Crystal; Case; Theory; Remark; Result
amorphous SiO₂ with 4.1 OH per 100 Å² of surface; "bis(tert-butylimido)bis(dimethylamido)molybdenum adsorbed on a full inhibitor layer of bis(dimethylamino)dimethylsilane (bound by SiMe2(NMe2)2 + H* → SiC4H12N* + C2H7N; 2.1 per nm²), 1.45 nm² periodic slab, gas held at 10 Pa"; transition-state theory on HSE06-D3(BJ)//r2SCAN+rVV10; "not checked against measurements; one patch of a glass that a learned potential made; the slab has a lower form; with estimated vibrations"; log10 of the equilibrium fractional coverage by the intact molecule, ignoring reactions (250 °C) -8.3
a-Si₃N₄ slab terminated by NH₂ (4.3 nm⁻²) and NH (4.3 nm⁻²); "MoO2Cl2 adsorbed on a full inhibitor layer of trichloro(propyl)silane (bound by Si(nPr)Cl3 + H* → SiC3H7Cl2* + HCl; 2.6 per nm²), less one molecule per cell,, 1.16 nm² periodic slab, gas held at 10 Pa"; transition-state theory on HSE06-D3(BJ)//r2SCAN+rVV10; "not checked against measurements; one patch of a glass that a learned potential made; the slab has a lower form; with estimated vibrations"; log10 of the equilibrium fractional coverage by the intact molecule, ignoring reactions (400 °C) -8.0
clean Ru(0001); tricarbonyl(cycloheptatriene)molybdenum adsorbed, 1.01 nm² periodic slab, gas held at 10 Pa; transition-state theory on rev-vdW-DF2//r2SCAN+rVV10; "this method missed its lab check on desorption; the adsorbed molecule has a nearly broken bond"; log10 of the equilibrium fractional coverage by the intact molecule, ignoring reactions (250 °C) 0.0
clean W(110); imidazole adsorbed, 1.13 nm² periodic slab, gas held at 10 Pa; transition-state theory on r2SCAN+rVV10; -; log10 of the equilibrium fractional coverage by the intact molecule, ignoring reactions (250 °C) 0.0